antimony, (0001)-cut slab, ~15 Å thick / DFT (PBEsol) / lattice constant a 4.327 Å / mean distance to the nearest neighbour 2.924 Å / height between the outermost atoms 12.62 Å
Ga2SeS (space group P63mc, hexagonal), 2D sheet, 1-layer / HSE06@PBE / calculated band gap 3.1 eV
cobalt aluminide, (001)-cut slab, approximately 12 Å thick, indexed in the ordered unit cell, with Ag on the outermost Al sites / DFT (PBEsol) / work function 4.6 eV
CdMgSe2 (space group P3m1, trigonal), neutral selenium on the magnesium site (Se_Mg), periodic cell with 36 atoms / r2SCAN meta-GGA / mean outward shift of the defect site's first shell of neighbours 0.125 Å / largest shift of a host atom 0.170 Å
In3Sc3Y2N8 (space group Pmm2, orthorhombic) / r2SCAN meta-GGA / mean electronic relative permittivity 8.511 / long-wavelength refractive index (mean over directions) 2.917
GeBi2Te4 (space group R3m), Au substituting for Ge, 1 in 4 / r2SCAN meta-GGA (remark: doubtful: it includes the strain energy of another functional's geometry) / substitution energy 0.3 eV
ThAu (space group Cmcm), neutral H interstitial, under +1.5% of biaxial strain in the (001) plane, 24-atom cell, Au-rich / PET-MAD-S 1.6 (machine-learned potential) / formation energy -0.9 eV
M-carbon (C) (space group C2/m) / GFN1-xTB (tight binding) / calculated band gap 5.5 eV [measured: C (diamond): band gap = 5.47 eV (near room temperature)]
Hf2SSe3 (space group P3m1, trigonal), neutral sulfur on the selenium site (S_Se) (site 3 of 3), periodic cell with 24 atoms / PBE+D3(BJ) / mean outward shift of the defect site's first shell of neighbours -0.024 Å / largest shift of a host atom 0.024 Å
SnGe (space group Imm2, orthorhombic) / DFT (PBEsol) (remark: doubtful: it relaxed to a cell whose proportions differ from the given one's by over 8%) / density of states within about 0.4 eV of the Fermi level 0.102 states/eV per atom
TaHf2C3 (space group C2/m, monoclinic) / DFT (PBEsol) / shortest distance between two atoms 2.238 Å
Pt2Mo (space group Immm, orthorhombic), (010) face, thickness t = 7.9 Å / DFT (PBE) / calculated band gap 0.0 eV